DFT results

Within r2SCAN on r2SCAN+rVV10 geometries, a C atom (in C2H5; bonded to 3 H and C) of reacted ZnEt2 (split into C2H5Zn (on Ge) and C2H5 (on Si)) on bare Si0.5Ge0.5(100), with buckled dimers (p(2×2)) (coverage 0.82 per nm²) (remark: one random arrangement of the alloy; other products may be lower) is found to have a Bader charge of C (ground state) of -0.01 e, a Bader charge of C (with the core hole, counting its charge) of -1.12 e and an adsorbate's gain of Bader electrons with the core hole (which overstates the charge transfer) of 0.14.
A C atom (in C4H10AlO; bonded to 3 H and Al) of reacted AlMe2(OiPr) (split into C4H10AlClO (with Cl from the slab, with no bond to the surface) and CH3 (on Si)) on Si(111), with one Cl on each top Si atom (coverage 0.87 per nm²) was studied in r2SCAN on r2SCAN+rVV10 geometries (remark: other products may be lower), where its Bader charge of C (ground state) equals -0.75 e, its Bader charge of C (with the core hole, counting its charge) equals -1.39 e and its adsorbate's gain of Bader electrons with the core hole (which overstates the charge transfer) equals 0.12.
A C atom (bonded to 3 H and C; one of 6 alike) of intact adsorbed SiH2(NHtBu)2 on clean, distorted cubic TaN(100) surface (θ = 0.65 nm⁻²) was studied in r2SCAN on r2SCAN+rVV10 geometries (remark: the thin slab distorts; the surface is metastable, as it has a lower form; the hole is probably overscreened in this small cell), where its Bader charge of C (with the core hole, counting its charge) equals -1.11 e and its adsorbate's gain of Bader electrons with the core hole (which overstates the charge transfer) equals 0.54.
Within r2SCAN on r2SCAN+rVV10 geometries, a C atom (bonded to H, 2 C and Zr; one of 5 alike) of intact adsorbed ZrCp(NMe2)3 on bare NiSi(010), in the setting Pnma, whose b is the shortest axis (coverage 0.44 per nm²) (remark: the thin slab distorts; the surface is metastable, as it has a lower form; partly dissociated, with a bond stretched by over 18%) is found to have a Bader charge of C (ground state) of -0.10 e and a range of the initial-state C 1s shifts over the like atoms (highest less lowest) of 0.09 eV.
Within DFT-r2SCAN, C interstitial migration in divanadium nitride (V2N) (P-31m) (on the way C takes a site of N and pushes that atom out, at the highest saddle for diffusion in three dimensions, C next to 6 V) is found to have a Bader charge of C of -1.40 e and a Bader volume of C of 10.1 Å³.
A C atom (in C6H18N3Zr; bonded to 3 H and N; one of 2 alike) of the adsorbed product of the step O-Zr(NEtMe)3* + NH3 → O-Zr(NH2)(NEtMe)2* + HNEtMe (earlier: Zr(NEtMe)4 binds at O-H and loses NEtMe as HNEtMe) on α-cristobalite SiO2(101) with 4.9 single silanols per nm² (coverage 0.61 per nm²) was studied in r2SCAN on r2SCAN+rVV10 geometries (remark: the product may have lower forms), where its Bader charge of C (ground state) equals 0.44 e, its Bader charge of C (with the core hole, counting its charge) equals -0.73 e, its adsorbate's gain of Bader electrons with the core hole (which overstates the charge transfer) equals 0.10 and its range of the initial-state C 1s shifts over the like atoms (highest less lowest) equals 0.34 eV.
Within r2SCAN on r2SCAN+rVV10 geometries, a C atom (bonded to 3 H and Al; one of 2 alike) of intact adsorbed AlMe2(OiPr) on β-Si3N4(0001):F,NH (6.0 and 6.0 nm⁻²) (θ = 0.67 nm⁻²) (remark: at best metastable, as a reacted form is lower) is found to have a Bader charge of C (ground state) of -0.72 e, a Bader charge of C (with the core hole, counting its charge) of -1.37 e and an adsorbate's gain of Bader electrons with the core hole (which overstates the charge transfer) of 0.05.
The C–Sn complex (CAs–SnIn) in CuAu-type In0.5Ga0.5As (In and Ga in alternate (001) planes (the real alloy is mostly random), charge 0, atom: C with 2 Ga at 2.07 Å, 1 Sn at 2.21 Å and 1 In at 2.29 Å, part of the defect) was studied in DFT-r2SCAN, where its Bader charge of C (ground state) equals -1.23 e.
A C atom (in C3NiO3; bonded to O and Ni, and to Hf of the surface) of the adsorbed product of the step Ni(CO)4 → Ni(CO)3* + CO on hydroxylated monoclinic HfO2(-111), with 2.3 terminal OH and 2.3 bridging OH per nm² (coverage 0.76 per nm²) was studied in r2SCAN on r2SCAN+rVV10 geometries (remark: the product may have lower forms; less sure, as electrons probably drifted into a level that the hole pulls down), where its Bader charge of C (with the core hole, counting its charge) equals 0.38 e and its adsorbate's gain of Bader electrons with the core hole (which overstates the charge transfer) equals 0.23.
A C atom (bonded to 3 H and In; one of 3 alike) of intact adsorbed InMe3 on hydroxylated (111) surface of MgO with a bridging OH coverage of 13.1 nm⁻² (θ = 1.09 nm⁻²) was studied in r2SCAN on r2SCAN+rVV10 geometries, where its Bader charge of C (ground state) equals -0.37 e, its Bader charge of C (with the core hole, counting its charge) equals -1.19 e, its adsorbate's gain of Bader electrons with the core hole (which overstates the charge transfer) equals 0.10 and its range of the initial-state C 1s shifts over the like atoms (highest less lowest) equals 0.13 eV.
A surface C atom (bonded to 3 C, and to Si of the adsorbate; 0.2 Å above the adsorbate-free surface's top heavy atom) beside reacted SiMe3Cl (split into C2H6ClSi (on C) and CH3 (on C)) on bare diamond(100), with symmetric dimers (2×1) (coverage 0.99 per nm²) was studied in r2SCAN on r2SCAN+rVV10 geometries (remark: other products may be lower), where its Bader charge of C (ground state) equals -0.62 e and its Bader charge of C (with the core hole, counting its charge) equals -1.15 e.
Within r2SCAN on r2SCAN+rVV10 geometries, a C atom (in a molecule with no bond to the surface; bonded to H, N and 2 C; one of 2 alike) of intact adsorbed SiH3(NiPr2) on clean Rh(111) (θ = 1.01 nm⁻²) (remark: at best metastable, as a reacted form is lower) is found to have a Bader charge of C (ground state) of 0.42 e, a Bader charge of C (with the core hole, counting its charge) of -0.71 e and an adsorbate's gain of Bader electrons with the core hole (which overstates the charge transfer) of 0.36.
Within r2SCAN on r2SCAN+rVV10 geometries, a C atom (in C2H6N; bonded to 3 H and N; one of 4 alike) of the adsorbed product of the step Hf(NMe2)3* → Hf(NMe2)2* + NMe2* (earlier: Hf(NMe2)4 dissociates at its bond to NMe2) on pristine anatase TiO2(101) (θ = 0.86 nm⁻²) (remark: the product may have lower forms) is found to have a Bader charge of C (ground state) of 0.28 e, a Bader charge of C (with the core hole, counting its charge) of -0.78 e, an adsorbate's gain of Bader electrons with the core hole (which overstates the charge transfer) of 0.24 and a range of the initial-state C 1s shifts over the like atoms (highest less lowest) of 0.32 eV.
A C atom (bonded to 3 H and C; one of 2 alike) of intact adsorbed HNEt2 on Ru(0001), with a quarter layer of O in hcp hollows (2×2) (coverage 0.99 per nm²) was studied in r2SCAN on r2SCAN+rVV10 geometries, where its Bader charge of C (ground state) equals -0.01 e and its range of the initial-state C 1s shifts over the like atoms (highest less lowest) equals 0.21 eV.
Interstitial C in RuO2 (P42/mnm) (most stable site, C next to 4 O) was studied in DFT-r2SCAN (remark: run without spin, though r2SCAN would give the crystal moments), where its Bader charge of C equals 2.08 e and its Bader volume of C equals 2.4 Å³.
The Ge–O complex (GeSi–OC) in 4H-silicon carbide (P6_3mc) (4H, q = +2, C site (4 × Si at 1.88–1.90 Å) + Si site (4 × C at 1.89–1.90 Å)) was studied in DFT-r2SCAN, where its Bader charge of C (mean over 3 atoms 2.4 Å from the defect's centre) equals -2.40 e, its Bader charge of Si (mean over 3 atoms 2.5 Å from the defect's centre) equals 2.81 e, its Bader charge of C (mean over 4 atoms 3.2 Å from the defect's centre) equals -2.76 e, its Bader charge of C (mean over 3 atoms 3.9 Å from the defect's centre) equals -2.77 e and its Bader charge of Si (mean over 3 atoms 3.9 Å from the defect's centre) equals 2.78 e.